Computed values

Compound  Space group  Theory  Result
Ni9Ga2Sb  P4/mmm  r2SCAN meta-GGA  EFG V<sub>zz</sub> (Ga) -0.09 ×10²¹ V/m²; EFG asymmetry parameter η at the Ga site 0.00; abs(C<sub>Q</sub>) for Ga 0.382 MHz; highest Ga NQR frequency 0.191 MHz; EFG V<sub>zz</sub> (Sb) 4.84 ×10²¹ V/m²; EFG asymmetry parameter η at the Sb site 0.00
Ag(O<sub>2</sub>)F  C222<sub>1</sub>, #20  r2SCAN meta-GGA  EFG V<sub>zz</sub> (Ag) 8.47 ×10²¹ V/m²; EFG asymmetry parameter η at the Ag site 0.81; EFG V<sub>zz</sub> (O) 16.4 ×10²¹ V/m²; EFG asymmetry parameter η at the O site 0.24; abs(C<sub>Q</sub>) for O 10.2 MHz; highest O NQR frequency 3.01 MHz
YTi<sub>2</sub>Rh<sub>3</sub>  P4/mmm, #123  r2SCAN meta-GGA  EFG V<sub>zz</sub> (Y) -14.5 ×10²¹ V/m²; EFG asymmetry parameter η at the Y site 0.00; EFG V<sub>zz</sub> (Ti) 1.14 ×10²¹ V/m²; EFG asymmetry parameter η at the Ti site 0.00; abs(C<sub>Q</sub>) for Ti 6.79 MHz; highest Ti NQR frequency 1.45 MHz
Ti<sub>3</sub>Nb<sub>2</sub>Si<sub>4</sub>  P2<sub>1</sub>/c, #14  r2SCAN meta-GGA  EFG V<sub>zz</sub> (Nb) 2.64 ×10²¹ V/m²; EFG asymmetry parameter η at the Nb site 0.70; abs(C<sub>Q</sub>) for Nb 20.4 MHz; highest Nb NQR frequency 3.27 MHz
La<sub>3</sub>CuIn<sub>3</sub>Ge<sub>2</sub>  P-62m, #189  r2SCAN meta-GGA  EFG V<sub>zz</sub> (La) 5.40 ×10²¹ V/m²; EFG asymmetry parameter η at the La site 0.26; abs(C<sub>Q</sub>) for La 26.9 MHz; highest La NQR frequency 5.73 MHz; EFG V<sub>zz</sub> (Cu) -1.40 ×10²¹ V/m²; EFG asymmetry parameter η at the Cu site 0.00
Dy<sub>5</sub>Ni<sub>2</sub>In<sub>4</sub>  Pbam, #55  r2SCAN meta-GGA  EFG V<sub>zz</sub> (Ni) 5.95 ×10²¹ V/m²; EFG asymmetry parameter η at the Ni site 0.38; abs(C<sub>Q</sub>) for Ni 23.3 MHz; highest Ni NQR frequency 11.9 MHz
BaRhSn<sub>5</sub>  P4/mmm, #123  r2SCAN meta-GGA  EFG V<sub>zz</sub> (Ba) 3.64 ×10²¹ V/m²; EFG asymmetry parameter η at the Ba site 0.00; abs(C<sub>Q</sub>) for Ba 20.8 MHz; highest Ba NQR frequency 10.4 MHz
SrCu2Au10  Fmmm  r2SCAN meta-GGA  EFG V<sub>zz</sub> (Cu) 2.89 ×10²¹ V/m²; EFG asymmetry parameter η at the Cu site 0.44; abs(C<sub>Q</sub>) for Cu 15.4 MHz; highest Cu NQR frequency 7.93 MHz
SrCa<sub>2</sub>CdF<sub>8</sub>  Pmmm, #47  r2SCAN meta-GGA  EFG V<sub>zz</sub> (Sr) -1.02 ×10²¹ V/m²; EFG asymmetry parameter η at the Sr site 0.81; abs(C<sub>Q</sub>) for Sr 7.54 MHz; highest Sr NQR frequency 1.19 MHz; EFG V<sub>zz</sub> (Ca) 0.28 ×10²¹ V/m²; EFG asymmetry parameter η at the Ca site 0.82
RhGa<sub>4</sub>Al  I4/mcm, #140  r2SCAN meta-GGA  EFG V<sub>zz</sub> (Ga) -4.13 ×10²¹ V/m²; EFG asymmetry parameter η at the Ga site 0.91; abs(C<sub>Q</sub>) for Ga 17.1 MHz; highest Ga NQR frequency 9.66 MHz; EFG V<sub>zz</sub> (Al) -5.04 ×10²¹ V/m²; EFG asymmetry parameter η at the Al site 0.00
AgCl<sub>3</sub>  R-3m, #166  r2SCAN+rVV10  EFG V<sub>zz</sub> (Ag) -0.83 ×10²¹ V/m²; EFG asymmetry parameter η at the Ag site 0.00
AgGa<sub>2</sub>S<sub>4</sub>  P-42m, #111  r2SCAN meta-GGA  EFG V<sub>zz</sub> (S) -5.34 ×10²¹ V/m²; EFG asymmetry parameter η at the S site 0.83; abs(C<sub>Q</sub>) for S 8.97 MHz; highest S NQR frequency 4.97 MHz
Cu<sub>3</sub>TeS  P2<sub>1</sub>/m, #11  r2SCAN+rVV10  EFG V<sub>zz</sub> (Te) -15.9 ×10²¹ V/m²; EFG asymmetry parameter η at the Te site 0.05; EFG V<sub>zz</sub> (S) -0.77 ×10²¹ V/m²; EFG asymmetry parameter η at the S site 0.86; abs(C<sub>Q</sub>) for S 1.30 MHz; highest S NQR frequency 0.724 MHz
YTh<sub>3</sub>P<sub>4</sub>  Pm-3m, #221  r2SCAN meta-GGA  EFG V<sub>zz</sub> (Y) 0.00 ×10²¹ V/m²; EFG V<sub>zz</sub> (Th) -0.60 ×10²¹ V/m²; EFG asymmetry parameter η at the Th site 0.00; abs(C<sub>Q</sub>) for Th 45.2 MHz; highest Th NQR frequency 13.6 MHz
Cu<sub>3</sub>Nb(PO<sub>4</sub>)<sub>4</sub>  Pm, #6  r2SCAN meta-GGA  EFG V<sub>zz</sub> (Nb) 15.8 ×10²¹ V/m²; EFG asymmetry parameter η at the Nb site 0.15; abs(C<sub>Q</sub>) for Nb 122 MHz; highest Nb NQR frequency 20.3 MHz
CaMg6Ag6  Immm  r2SCAN meta-GGA  EFG V<sub>zz</sub> (Ca) -0.32 ×10²¹ V/m²; EFG asymmetry parameter η at the Ca site 0.93; abs(C<sub>Q</sub>) for Ca 0.315 MHz; highest Ca NQR frequency 0.061 MHz
Li<sub>3</sub>TlTh<sub>2</sub>Te<sub>6</sub>  C2/m, #12  r2SCAN+rVV10  EFG V<sub>zz</sub> (Tl) 5.37 ×10²¹ V/m²; EFG asymmetry parameter η at the Tl site 0.31; EFG V<sub>zz</sub> (Th) -7.16 ×10²¹ V/m²; EFG asymmetry parameter η at the Th site 0.65; abs(C<sub>Q</sub>) for Th 539 MHz; highest Th NQR frequency 151 MHz
Sr<sub>2</sub>AsH  P2<sub>1</sub>/c, #14  r2SCAN+rVV10  EFG V<sub>zz</sub> (As) -1.99 ×10²¹ V/m²; EFG asymmetry parameter η at the As site 0.58; abs(C<sub>Q</sub>) for As 15.0 MHz; highest As NQR frequency 7.90 MHz; EFG V<sub>zz</sub> (H) -0.097 ×10²¹ V/m²; EFG asymmetry parameter η at the H site 0.87
SrCuVO<sub>4</sub>(OH)  P2<sub>1</sub>2<sub>1</sub>2<sub>1</sub>, #19  r2SCAN+U  EFG V<sub>zz</sub> (H) 3.38 ×10²¹ V/m²; EFG asymmetry parameter η at the H site 0.04; abs(C<sub>Q</sub>) for H 0.234 MHz; highest H NQR frequency 0.178 MHz
YAgSn<sub>2</sub>Se<sub>4</sub>  P2/m, #10  r2SCAN+rVV10  EFG V<sub>zz</sub> (Ag) 2.23 ×10²¹ V/m²; EFG asymmetry parameter η at the Ag site 0.01; EFG V<sub>zz</sub> (Y) -2.02 ×10²¹ V/m²; EFG asymmetry parameter η at the Y site 0.48
Na3Tl3NiBr8  R-3m  r2SCAN+U+rVV10  EFG V<sub>zz</sub> (Ni) -0.164 ×10²¹ V/m²; EFG asymmetry parameter η at the Ni site 0.05; abs(C<sub>Q</sub>) for Ni 0.642 MHz; highest Ni NQR frequency 0.321 MHz
AlAm<sub>3</sub>O<sub>5</sub>  I4/mcm, #140  r2SCAN meta-GGA  EFG V<sub>zz</sub> (Al) -1.26 ×10²¹ V/m²; EFG asymmetry parameter η at the Al site 0.00; abs(C<sub>Q</sub>) for Al 4.46 MHz; highest Al NQR frequency 1.34 MHz
FeScO<sub>3</sub>  Pnma, #62  r2SCAN+U  EFG V<sub>zz</sub> (Fe) 3.66 ×10²¹ V/m²; EFG asymmetry parameter η at the Fe site 0.70; EFG V<sub>zz</sub> (Sc) -4.71 ×10²¹ V/m²; EFG asymmetry parameter η at the Sc site 0.95; abs(C<sub>Q</sub>) for Sc 25.1 MHz; highest Sc NQR frequency 4.85 MHz
Sr<sub>2</sub>Au<sub>3</sub>In  Fmmm, #69  r2SCAN meta-GGA  EFG V<sub>zz</sub> (In) 21.1 ×10²¹ V/m²; EFG asymmetry parameter η at the In site 0.12; abs(C<sub>Q</sub>) for In 393 MHz; highest In NQR frequency 65.5 MHz
VWB<sub>2</sub>  Amm2, #38  r2SCAN meta-GGA  EFG V<sub>zz</sub> (V) -0.55 ×10²¹ V/m²; EFG asymmetry parameter η at the V site 0.57; abs(C<sub>Q</sub>) for V 0.695 MHz; highest V NQR frequency 0.144 MHz; EFG V<sub>zz</sub> (W) -7.67 ×10²¹ V/m²; EFG asymmetry parameter η at the W site 0.81
BaScS<sub>2</sub>F  P4/mmm, #123  r2SCAN meta-GGA  EFG V<sub>zz</sub> (F) 5.43 ×10²¹ V/m²; EFG asymmetry parameter η at the F site 0.00
AlAmTeO<sub>6</sub>  P-31c, #163  r2SCAN meta-GGA  EFG V<sub>zz</sub> (O) 10.1 ×10²¹ V/m²; EFG asymmetry parameter η at the O site 0.45; abs(C<sub>Q</sub>) for O 6.24 MHz; highest O NQR frequency 1.80 MHz
Rb<sub>2</sub>Pb<sub>3</sub>Cl<sub>8</sub>  C2/m, #12  r2SCAN+rVV10  EFG V<sub>zz</sub> (Rb) -1.76 ×10²¹ V/m²; EFG asymmetry parameter η at the Rb site 0.11; abs(C<sub>Q</sub>) for Rb 5.68 MHz; highest Rb NQR frequency 2.84 MHz
C15H11NO2S6  P-1  r2SCAN+rVV10  EFG V<sub>zz</sub> (N) -9.81 ×10²¹ V/m²; EFG asymmetry parameter η at the N site 0.35; abs(C<sub>Q</sub>) for N 4.85 MHz; highest N NQR frequency 4.06 MHz
NaGeO(AsO<sub>4</sub>)  C2/c, #15  r2SCAN meta-GGA  EFG V<sub>zz</sub> (Na) 1.48 ×10²¹ V/m²; EFG asymmetry parameter η at the Na site 0.32; abs(C<sub>Q</sub>) for Na 3.71 MHz; highest Na NQR frequency 1.89 MHz; EFG V<sub>zz</sub> (Ge) -15.3 ×10²¹ V/m²; EFG asymmetry parameter η at the Ge site 0.28
K<sub>2</sub>MgZn<sub>2</sub>Se<sub>4</sub>  C2/m, #12  r2SCAN+rVV10  EFG V<sub>zz</sub> (K) -0.64 ×10²¹ V/m²; EFG asymmetry parameter η at the K site 0.33; abs(C<sub>Q</sub>) for K 0.940 MHz; highest K NQR frequency 0.479 MHz; EFG V<sub>zz</sub> (Mg) 2.34 ×10²¹ V/m²; EFG asymmetry parameter η at the Mg site 0.09
VWO<sub>4</sub>  Pbcn, #60  r2SCAN+U  EFG V<sub>zz</sub> (V) -5.44 ×10²¹ V/m²; EFG asymmetry parameter η at the V site 0.82; abs(C<sub>Q</sub>) for V 6.84 MHz; highest V NQR frequency 1.36 MHz; EFG V<sub>zz</sub> (W) 14.1 ×10²¹ V/m²; EFG asymmetry parameter η at the W site 0.69